Calculated properties

Within PBEsol, the (11-20) surface plane of MgSiO3 [#161] (7.3 Å film) is found to have an EA of 3.2 eV.
In the lab, ZrO2 (phase not stated) shows an electron affinity of 2.4 eV. The (101) surface plane of t-ZrO2 (11.8 Å film) was studied in LDA, where its EA equals 3.4 eV.
Within PBE, the (11-20) surface plane of Ga2InAs2Sb [#156] (8.5 Å film) is found to have an EA of 4.0 eV.
The (110) surface plane of Ga3AsN2 [#36] (10.3 Å film) was studied in HSE03, where its EA equals 3.9 eV.
The (010) surface plane of InBr [#63] (12.1 Å film) was studied in r2SCAN, where its EA equals 3.1 eV.
A free-standing 2D crystal of MoSeTe [#186] (3 layers) was studied in LDA (remark: doubtful), where its EA equals 5.5 eV.
The (11-20) surface plane of Cd2PCl [#160] (8.6 Å film) was studied in r2SCAN, where its EA equals 4.2 eV.
The (11-20) surface plane of AlInPSb [#160] (6.3 Å film) was studied in PBEsol, where its EA equals 4.9 eV.
The (11-20) surface plane of Al2PAs [#160] (7.9 Å film) was studied in PBEsol, where its EA equals 4.4 eV.
As measured, GaSb (zinc blende, F-43m) has an electron affinity of 4.06 eV. Within PBE+D3(BJ), the (10-10) surface plane of 2H-GaSb (7.5 Å film) is found to have an EA of 4.0 eV.
A sheet of W2MoS4Se2 was studied in LDA (remark: doubtful), where its EA equals 4.3 eV.
The (110) surface plane of Ga2S3 [#44] (13.7 Å film) was studied in HSE06, where its EA equals 3.6 eV.